Q: What does DFT (LDA) give for rhombohedral nickel carbide?
A: The density of states N(E) averaged over approximately E$_F$ ± 0.2 eV is 0.641 states/eV per atom.

Task: estimate the WC result for FeNb$_5$ (Cmmm, No. 65) (keeping the V$_5$Fe lattice).
Answer: density of states N(E) averaged over approximately E$_F$ ± 0.2 eV 0.587 states/eV per atom

Task: estimate the r2SCAN+rVV10 result for VCaB$_4$ (P6/mmm, No. 191) (keeping the CaNbB$_4$ lattice).
Answer: density of states N(E) averaged over approximately E$_F$ ± 0.2 eV 0.419 states/eV per atom, polarization-averaged intraband plasma energy 3.940 eV, basal-plane Drude plasma energy ħω_p 4.384 eV, Drude plasma frequency for light polarized along c 2.852 eV, direction-averaged resistivity scaling figure of merit (ρ$_{0λ}$) 12.56 10⁻¹⁶ Ω m² and ρλ perpendicular to the c-axis 10.62 10⁻¹⁶ Ω m²

Task: estimate the DFT-r2SCAN result for PdPtFeTa (I$\bar{4}$m2, No. 119) (-2% isotropic strain within the (001) plane).
Answer: density of states N(E) averaged over approximately E$_F$ ± 0.2 eV 0.662 states/eV per atom, average band velocity magnitude at E$_F$ 3.054 10⁵ m/s, spin polarization P close to the Fermi level -58.88 %, maximum site-projected spin moment 2.588 Bohr magnetons, total energy per atom referenced to zero strain 13.01 meV atom⁻¹ and half-trace of the in-plane stress tensor (compression negative) -7.367 GPa

Q: What does AM05 give for titanium (Ti) (P6/mmm, No. 191) (remark: doubtful: the average over energy may be far from the value at the Fermi level itself, and can even change the other way)?
A: The density of states N(E) averaged over approximately E$_F$ ± 0.2 eV is 1.002 states/eV per atom.

Q: What does optB88-vdW give for Sc4P3Se (Pm-3m)?
A: The density of states N(E) averaged over approximately E$_F$ ± 0.2 eV is 0.219 states/eV per atom.

Q: What does r2SCAN+rVV10 give for GaCuLa$_2$Sb (P4/mmm, No. 123)?
A: The density of states N(E) averaged over approximately E$_F$ ± 0.2 eV is 0.616 states/eV per atom.

Task: estimate the DFT-PBEsol result for CdPt$_3$ (P4/mmm, No. 123) (keeping the Pt$_3$Au lattice).
Answer: density of states N(E) averaged over approximately E$_F$ ± 0.2 eV 1.106 states/eV per atom, average band velocity magnitude at E$_F$ 3.550 10⁵ m/s, polarization-averaged intraband plasma energy 6.223 eV, basal-plane Drude plasma energy ħω_p 7.034 eV, Drude plasma frequency for light polarized along c 4.151 eV and direction-averaged resistivity scaling figure of merit (ρ$_{0λ}$) 7.263 10⁻¹⁶ Ω m²